scalar-relativistic ωB97M-V gives a pair of neutral Cu and Ru atoms in vacuum (zero of energy at infinitely separated atoms, lowest electronic state obtained) (remark: not checked against measurements) an interaction potential at an internuclear distance of 2.2 Å of -1.658 eV. r2SCAN meta-GGA gives an H atom (neighbours Ga at 1.68 Å (which has 3 O), Zn at 1.71 Å (3 O); nearest O at 2.71 and 2.84 Å) at an O vacancy holding one H (charge -1; as H on metal; the missing O was bonded to 2 Ga and 1 Zn; nearest metals Zn at 1.6 Å, Ga at 1.8 Å, Zn at 3.0 Å, Ga at 3.2 Å and Zn at 3.3 Å) in amorphous oxide of Ga and Zn in the atomic ratio 1:2 (remark: such values missed their lab check, which had only other elements; a learned potential made the glass; metals trap two of the electrons, and in HSE06 such forms are almost never as stable as charge +1) a C_Q (e²qQ/h) of ²H of 0.080 MHz and a quadrupolar asymmetry parameter ηQ of 0.13. RPBE on rescaled rev-vdW-DF2 geometries gives Ge_Al in CoAl(110) (top surface layer, Al/Co-terminated) (remark: the same calculation in rev-vdW-DF2 missed its lab check on pure metals) an E_sub (Ge replacing Al, solid Ge and Al as references) of -0.06 eV and a ΔE_seg (this site minus the equivalent site at 4.1 Å depth) of -0.94 eV. ωB97M-V/SMD//B3LYP-D4 with no outer waters predicts that aqueous complex formation ([Ni(H2O)6]^2+ + CN^- = [Ni(CN)(H2O)5]^+ + H2O) (ligand, in any protonation state: cyanide) (remark: this method missed its lab check; the method's mean absolute error on like measurements is 8.1 log units) has a lg K for complex formation at 25 °C of 12.0 and a standard-state reaction Gibbs free energy (25 °C) of -68.3 kJ mol⁻¹. harmonic transition-state theory on RPBE//rev-vdW-DF2 predicts that the reaction Al(CH2CHCH2)I2* → Al(CH2CHCH2)I* + I* on Al/Ni-terminated NiAl(110) has a log10 of the reverse rate coefficient in s⁻¹ per surface site at 300 °C, for unit coverages of the reacting species of 10.1 and a log10 of the reaction probability per gas-surface collision at 300 °C of -0.9. r2SCAN meta-GGA gives Al-doped 3C-SiC (F-43m) with 3.7% of the Si sites substituted (1.8×10²¹ cm⁻³) (periodic dopants in charge state q = 0, undoped lattice parameters from r2SCAN, w/o SOC) (remark: the same calculation in HSE06 missed its lab check) a computed ΔEg (undoped host, same hole density, jellium background) of 0.046 eV, an optical effective mass of the undoped host with the same number of holes in a jellium background of 0.719 m_e and an unscreened plasma energy of the undoped host at the same hole concentration with a jellium background of 1.85 eV. RPBE on r²SCAN+rVV10 geometries gives single Ag atom on free-standing graphene with a six-atom vacancy (one ring removed) whose 6 edge atoms are substituted by N (remark: the same calculation in r2SCAN+rVV10 missed its lab check) an E_sheet + E_free atom − E_sheet+atom at the most stable site of 2.36 eV and an energy of the lowest-energy site referenced to the adatom on the pristine sheet of -2.60 eV. scalar-relativistic PBE0 predicts that a pair of neutral Be and Ta atoms in vacuum (zero of energy at infinitely separated atoms, lowest electronic state obtained) (remark: not checked against measurements) has an interaction potential at an internuclear distance of 0.45 Å of 641.4 eV, an interaction potential at an internuclear distance of 0.5 Å of 467.8 eV and an interaction potential at an internuclear distance of 0.6 Å of 264.0 eV.